DFT results

non-crystalline InGaZnO4 bearing 6.9 surface OH groups per nm², reaction O-H* + GaEt3 → O-GaEt2* + C2H6 (first ligand exchange), 1.16 nm² cell | HSE06-D3(BJ)//r2SCAN+rVV10 (remark: r2SCAN+rVV10 missed its lab check on barriers; one patch of a glass that a learned potential made) | activation barrier (from the adsorbed state): 0.66 eV | transition-state energy (relative to the separated reactants): -0.89 eV | reverse barrier (from the adsorbed products): 1.72 eV | overall barrier (largest rise from any state to a later one, desorption included): 0.66 eV
2H-WSe2 (space group P6_3/mmc, No. 194), (P_Se + Re_W) complex, 2H polytype, at the measured lattice, charge 0, Cs symmetry, local vibrational mode: the 2nd highest of 3 | r2SCAN meta-GGA | share of the mode's kinetic energy (on the defect's P): 0.88 | share of the mode's kinetic energy (on a W 2.43 Å from the defect's P, the higher in share of 2 such): 0.06 | share of the mode's kinetic energy (on a W 2.43 Å from the defect's P, the lower in share of 2 such): 0.04 | angle of the motion from the c axis (for the defect's P): 87 degrees
non-crystalline ZnSnO3, reaction Sn-O + NH3 → Sn-NH2 + H-O of one molecule with one Sn-O bond, at one 2.06 Å bond picked as typical, with the attacked Sn bonded to 6 O, and the leaving O to 2 Zn and 2 Sn at angles of 91°, 98° and 104° to the bond | transition-state theory on r2SCAN+rVV10 (remark: not checked against measurements; a learned potential made the glass; other bonds change too; the search is unsure in glasses with a metal; includes the molecule's move from another atom, where it may react more easily; rough, as the saddle's unstable mode wasn't resolved; the attacked bond doesn't fully break; no tunnelling or back reaction) | log10 of the rate constant in s⁻¹ (once the molecule is beside the bond, 400 °C): 8.4 | log10 of the rate constant in s⁻¹ (once the molecule is beside the bond, 900 °C): 10.5
F/H-terminated GaN(10-10) (F on every top Ga, H on every top N) with 4.1 HF nm⁻² adsorbed, 0.99 nm² cell | r2SCAN+rVV10 (remark: a rebuilt layer, which a real surface needn't reach) | mean Bader charge (added H bonded to 1 N): 0.41 e | mean H-N bond length (added H bonded to 1 N): 1.022 Å
non-crystalline In-Zn oxide of metal composition In:Zn = 2:1, O atom (bonded to 2 In and 2 Zn at 1.96 to 2.33 Å), defect-free, quenched sample 4 | r2SCAN with semicore states (remark: such values missed their lab check; a learned potential made the glass; the sign means little, as η is near 1) | quadrupole coupling C_Q of ¹⁷O: 1.63 MHz
diamond (C), Ba_C, charge +2, 2 unpaired electrons, no free-carrier scattering | r2SCAN + T-matrix and Boltzmann transport (remark: this method missed its lab check on dopants that give free carriers; leaves out scattering by the defect's spin or reorientation) | lattice thermal conductivity at 300 K (1e17 defects/cm³): 2320 W/(m K) | lattice thermal conductivity at 300 K (1e18 defects/cm³): 2150 W/(m K) | lattice thermal conductivity at 300 K (1e19 defects/cm³): 1360 W/(m K) | lattice thermal conductivity at 300 K (1e20 defects/cm³): 389 W/(m K)
hydroxylated monoclinic ZrO2(001), with 7.5 bridging OH per nm², band of the antisymmetric C-H stretch of CH3 bonded to Si (6 modes per cell) at the reacting site after the step O-H* + SiMe3(NMe2) → O-SiMe3* + HNMe2, 1.1 nm² cell | DFT (PBEsol) (remark: such values missed their lab check in r2SCAN+rVV10; the product may have lower forms) | harmonic wavenumber (intensity-weighted mean): 3032 cm-1
amorphous Ga-Zn oxide (Ga:Zn = 5:1), Ga atom (bonded to 4 O at 1.80 to 1.89 Å), defect-free, quenched sample 6 | LAK on r2SCAN geometries (remark: such values missed their lab check; a learned potential made the glass; the sign means little, as η is near 1) | quadrupole coupling C_Q of ⁷¹Ga: -15.4 MHz
HfO2/SiO2/(001) Si heterostructure, O atom (bonded to 3 Hf at 1.96 to 2.07 Å; 1.5 Å from the defect's centre; 2.2 Å into the amorphous HfO2 from the SiO2/HfO2 interface nearest the channel's upper face) at an O vacancy (charge +2; 1.6 Å into the amorphous HfO2 from the SiO2/HfO2 interface nearest the channel's upper face) in a stack | PBEsol ΔSCF on HSE06 geometries (remark: atoms' shifts narrowly missed their lab check; one small model of the interface; includes a wider rearrangement of the stack; atoms move off their sites; the defect has rebonded away from its first site; a final state kept from drawing electrons into an empty level; without the defect, a final state kept from drawing electrons into an empty level) | final-state (screening) part of the O 1s shift (relative to the same atom without the defect): 0.19 eV
Rh(111) + 24.1 F/nm² (adsorbed on the bare surface), reaction F(g) → F(surface), 0.75 nm² cell | RPBE//r2SCAN+rVV10 (remark: r2SCAN+rVV10 missed its lab check; a rebuilt layer, which a real surface needn't reach; r2SCAN+rVV10's magnetism here may be an artefact) | mean reaction energy (from zero up to this coverage): -2.84 eV
hydroxylated (101) surface of α-cristobalite SiO2, 4.9 OH nm⁻², all single silanols, reaction O-CrO2Cl* + H2O → O-CrO2(OH)* + HCl (co-reactant's ligand exchange; following O-H* + CrO2Cl2 → O-CrO2Cl* + HCl; the grafted Cr is bonded to one O of the surface), 1.63 nm² cell | r2SCAN+rVV10 (remark: this method missed its lab check on barriers) | activation barrier (from the adsorbed state): 0.79 eV | transition-state energy (relative to the separated reactants): 0.11 eV | reverse barrier (from the adsorbed products): 0.27 eV | overall barrier (largest rise from any state to a later one, desorption included): 0.89 eV
a 3-atom Re cluster on bare ZrN(100), lowest form found, unreacted with the surface | r2SCAN+rVV10 (remark: this method missed its lab check) | binding energy per atom against isolated adatoms (positive if bound): 1.03 eV | energy to detach one atom as an isolated adatom: 1.55 eV | energy per atom relative to the bulk metal: 2.72 eV | binding energy per atom against free atoms (positive if bound): 5.24 eV